First-principles data

r²SCAN predicts that the (0 1 0) Cd2HgSTe2 surface (Imm2, orthorhombic) (d_slab = 8.9 Å) has a ⟨dNN⟩ of 2.666 Å, a slab thickness between the outermost nuclei of 7.338 Å and a shortest interatomic distance d_min of 2.489 Å. r²SCAN gives the (110) surface of Li2ClF (P4/mmm) (16.5 Å film) a ⟨dNN⟩ of 2.098 Å, a slab thickness between the outermost nuclei of 15.79 Å and a shortest interatomic distance d_min of 1.788 Å. GGA-PBE predicts that the (10-10) molybdenum mononitride surface (P63/mmc, hexagonal) (d_slab = 12.4 Å) has a ⟨dNN⟩ of 2.134 Å, a slab thickness between the outermost nuclei of 11.32 Å and a shortest interatomic distance d_min of 2.100 Å. PBE+D3(BJ) gives a freestanding sheet of SnPtSSe3 (Pm, monoclinic) (1L) a ⟨dNN⟩ of 2.502 Å, a thickness excluding van der Waals radii of 3.092 Å, a unit cell dimension a of 3.726 Å and a b of 6.429 Å.